DFT results

LAK gives WO3 (P-421m) (-2.4% uniaxial strain along [001]) (remark: doubtful: the cell's symmetry or starting geometry may have kept it from a lower structure) a hole mass (harmonic mean over directions) of 1.673 m_e. vdW-DF-C09 gives AsO2 (Pmna) (remark: doubtful: it relaxed to a cell whose proportions differ from the given one's by over 8%) a density of states within about 0.4 eV of the Fermi level of 0.038 states/eV per atom. rev-vdW-DF2 predicts that monoclinic Sn<sub>2</sub>MoS<sub>4</sub>Se<sub>2</sub> (#12) (biaxially strained by +2% in the (001) plane, cell otherwise fixed) has a density of states within about 0.2 eV of the Fermi level of 0.490 states/eV per atom, a spin polarisation near the Fermi level of 26.68 %, a largest spin moment on one atom of 0.609 μB, an energy relative to the unstrained cell of 7.523 meV/atom and a mean in-plane stress, positive in tension of 2.664 GPa. r2SCAN-L gives orthorhombic Pd<sub>2</sub>MgSi<sub>2</sub> (#63) (remark: doubtful: it includes the strain energy of another functional's geometry) an energy of formation of -0.42 eV per atom. PET-MAD-S 1.6+D3(BJ) (machine-learned potential) gives monoclinic C<sub>7</sub>H<sub>4</sub>I<sub>2</sub>Se (#11) a bulk modulus of 10 GPa. When MnS2 (pyrite, Pa-3) is measured, the ordered moment is 5 μB (for Mn). rev-vdW-DF2 gives hexagonal MnS<sub>2</sub> (#186) an elastic constant C13 of 22.33 GPa, an elastic constant C33 of 27.65 GPa, an elastic constant C44 of 10.52 GPa, a largest spin moment on one atom of 2.748 μB, a magnetocrystalline anisotropy (positive for an easy axis) of -0.009 meV/atom and a magnetocrystalline anisotropy per volume (positive for an easy axis) of -0.085 MJ/m³. MACE-MPA-0 (machine-learned potential) predicts that tetragonal AlNi<sub>2</sub>CaAs (#119) has a volume of 16.8 Å³ per atom. r2SCAN predicts that Ba4GeTeIBr (P2/m) has a calculated band gap of 0.21 eV.